Computed values

## Na<sub>2</sub>InAlSe<sub>4</sub> [I-4]
DFT-PBEsol results
unit-cell parameter a: 6.716 Å
length of lattice vector c: 9.854 Å
mass density: 3.763 g cm⁻³
average distance from each atom to its closest neighbor: 2.539 Å

## Ge<sub>2</sub>BiNbO<sub>6</sub> [R3], at the lattice parameters of Sn<sub>2</sub>BiNbO<sub>6</sub>
rev-vdW-DF2 results
electron effective mass: 3.51 m0